DFT results

[r²SCAN] monoclinic SnGeSe₄ (C2), -1% uniaxial strain along [100]: theoretical Eg^dir = 1.845 eV